DFT results

1. Cu7Ni2 (P-31m, no. 162): HSE06 hybrid DFT (remark: doubtful: it includes the strain energy of another functional's geometry) energy of formation 0.07 eV/atom
2. Zn3Mg3S5Se (Cm, no. 8): DFT-LDA (remark: doubtful: it includes the strain energy of another functional's geometry) energy of formation -1.14 eV/atom
3. ZnCsI3 (C2/m, no. 12): DFT-LDA energy of formation -1.41 eV/atom
4. ordered Mg0.2Cd0.6Hg0.2Te (Cm, no. 8): rMS-RPBEl (remark: doubtful: it includes the strain energy of another functional's geometry) energy of formation -0.50 eV/atom
5. Si2S3O (C2, no. 5): HSE06 hybrid DFT energy of formation -1.20 eV/atom
6. MoTi3Hf2Si4 (Pm, no. 6): PET-OMat-S (machine-learned potential) energy of formation -0.72 eV/atom
7. Ag3CuGe2S6 (P1, no. 1): r2SCAN meta-GGA energy of formation -0.33 eV/atom
8. Ru2Os7As6 (R3, no. 146): r2SCAN+SOC (remark: doubtful: it includes the strain energy of another functional's geometry) energy of formation 0.36 eV/atom
9. Mg7Sn (I4/mmm): DFT (PBEsol) energy of formation -0.07 eV/atom
10. Cu4Pt (I4/mmm, no. 139): r2SCAN+SOC (remark: doubtful: it includes the strain energy of another functional's geometry) energy of formation -0.06 eV/atom
11. Na3Ba2CaSb2Bi (Amm2, no. 38): r2SCAN meta-GGA energy of formation -0.99 eV/atom
12. FeSc2C2 (C2/m, no. 12): DFT (PBEsol) energy of formation -0.47 eV/atom